Calculated properties

r2SCAN+rVV10 run on tetragonal WSi₂(001)/cubic NaF(100) interface, lattice match 2 finished: shortest distance across the interface = 1.74 Å, interface dipole Δ = 2.55 eV
HSE06+SOC run on junction between ZnTe0.3125Se0.6875 and Ga0.375In0.625P, strained to Ga0.375In0.625P (110) (remark: this method failed a lab check: barrier for electrons) finished: Ec(second layer) - Ec(first layer) = -0.192 eV
r2SCAN run on orthorhombic Sr₃Al₂Sn₂ (Immm, no. 71) finished: volumetric mass density = 4.12 g/cm³, energy relative to competing phases = -22 meV per atom, cohesive energy = 3.34 eV per atom, N(EF) = 0.28 per eV per atom
r2SCAN+rVV10 with HSE06 band edges run on cubic TiN(100)/anti-Ruddlesden–Popper Ca₄Bi₂O(001) (remark: this method failed a lab check: a barrier's change between two metals on one substrate) finished: ΦBn = 0.447 eV, ΦBp = 0.476 eV